Simulation summary

| crystal | space group | functional | result | lab value |
|---|---|---|---|---|
| La5CAs3 | P6_3/mcm | r2SCAN meta-GGA | net magnetization 0.00 μB per atom | - |
| V-Fe-Ir-Be compound V2Fe3IrBe2 | Pn-3m | r2SCAN meta-GGA | enthalpy of formation -0.19 eV atom⁻¹ | - |
| KCoMnF7 | Imma | r2SCAN+U | enthalpy of formation -2.65 eV atom⁻¹ | - |
| ScFe2Co3 | P6/mmm | r2SCAN meta-GGA | enthalpy of formation -0.15 eV atom⁻¹ | - |
| Eu-Y-In compound EuY3In4 | I4/mmm | r2SCAN meta-GGA | density 6.68 g/cm^3; signed distance to the hull of all other phases (positive above) 10 meV/atom; E_coh per atom 3.62 eV atom⁻¹; Fermi-level density of states 0.52 per eV per atom | - |
| Na3AlB2O6 | P-3 | r2SCAN meta-GGA | average volume per atom 10.4 Å³ per atom | - |
| Sc3C2Cl | C2/m | r2SCAN+rVV10 | calculated band-gap energy 0.20 eV | - |
| ThCl4 | I41/a | r2SCAN+rVV10 | enthalpy of formation -2.59 eV atom⁻¹ | formation enthalpy = -1186.8 kJ/mol (tetragonal, 298 K) |